First-principles data

MACE-MPA-0 (machine-learned potential) predicts that trigonal Al2Co2Ni [P3m1] has a formation energy of -0.22 eV/atom.

DFT-PBEsol predicts that hexagonal MoWN2 [P-6m2] has a density of states within about 0.4 eV of the Fermi level of 0.457 states/eV per atom.

rSCAN predicts that zircon-type scandium(III) phosphate (+0.5% biaxial strain in the (001) plane) (remark: doubtful) has an electron effective mass of 4.59 m_e.

HSE06@PBE predicts that a two-dimensional (2D) nanosheet of MoSSe (remark: doubtful) has an ionization potential of 6.19 eV.

DFT-PBEsol predicts that Zr4CAs4 [I4/mmm] (at 1.5 GPa) has a lattice constant a of 4.617 Å, a lattice constant c of 21.30 Å, a density of 4.949 g/cm³, a mean distance to the nearest neighbour of 2.487 Å, a shortest distance from As to its first shell of neighbours of 2.571 Å and a longest distance from As to its first shell of neighbours of 2.813 Å.

MS2 predicts that trigonal AlYBN3 [P3m1] (on the lattice of InAlBN3) has a calculated band gap of 1.94 eV.

MACE-MPA-0 (machine-learned potential) predicts that hexagonal CoIrGe [P6_3/mmc] has a volume of 13.1 Å³/atom.

r2SCANh predicts that trigonal tin(IV) oxide (SnO2) [P3_221] has a calculated band gap of 3.10 eV. Experiment gives SnO2 (P42/mnm) a band gap of 3.6 eV (bulk).

PBE0@PBE gives PbBe3O4 [P-62c] (on the lattice of BaBe3O4) a calculated band gap of 5.22 eV.

DFT (r2SCAN) gives VPtSi [F-43m] (at 16 GPa) a magnetic moment of 0.33 μB/atom.

DFT-PBEsol gives trigonal ZnHgCdS3 [P3m1] a hole mass (harmonic mean over directions) of 0.186 m_e, a shear modulus (Hill average) of 19.86 GPa, a Young's modulus (Hill average) of 54.04 GPa, an elastic constant C11 of 93.03 GPa and an elastic constant C12 of 49.03 GPa.

rev-vdW-DF2 gives Fe9PtPd2 [P4/mmm] (remark: doubtful: it includes the strain energy of another functional's geometry) a formation energy of 0.05 eV/atom.

DFT-PBE gives rhombohedral Sn3SiGe4 [R3] (+1% biaxial strain in the (0001) plane) a volume of 25.4 Å³/atom.

rev-vdW-DF2 predicts that HfTiSe4 [P-3m1] (+1% uniaxial strain along [11-20]) has a density of states within about 0.2 eV of the Fermi level of 0.214 states/eV per atom, an energy relative to the unstrained cell of 0.683 meV/atom and a uniaxial stress, positive in tension of 1.022 GPa.

MACE-MPA-0 (machine-learned potential) gives orthorhombic CuRh [Pmma] a formation energy of 0.10 eV/atom.

GFN1-xTB (tight binding) predicts that hexagonal MoTiSe4 [P-6m2] (-1% uniaxial strain along [0001]) (remark: doubtful: it relaxed to a cell whose proportions differ from the given one's by over 8%) has a volume of 19.7 Å³/atom.

optB88-vdW predicts that triclinic TaYIBr7 [P1] has an electron effective mass of 1.48 m_e.

GW (G₀W₀@PBE) predicts that In2AlP2As [P3m1] has a calculated smallest direct gap of 1.264 eV.

DFT-PBEsol predicts that hexagonal ZnKSb [P6_3mc] (remark: without LO-TO splitting) has a highest zone-center phonon of 204 cm-1.

DFT-PBEsol predicts that tetragonal PbSiO4 [I-4] (remark: doubtful) has a hole mass (harmonic mean over directions) of 4.557 m_e.

MACE-MPA-0 (machine-learned potential) gives NbMo7 [C2/m] a lowest optical phonon at the zone centre (negative if imaginary) of 154.9 cm⁻¹.

DFT-PBEsol predicts that orthorhombic Nb2TaHfC4 [Cmmm] has a density of states within about 0.2 eV of the Fermi level of 0.331 states/eV per atom.

WC gives rhombohedral HgGeO3 [R32] (-3% biaxial strain in the (0001) plane, other dimensions held) (remark: doubtful) a density of states within about 0.2 eV of the Fermi level of 0.029 states/eV per atom.

DFT-PBEsol predicts that monoclinic Al5GaP6 [Cm] (+2% biaxial strain in the (100) plane) has a volume of 20.8 Å³/atom.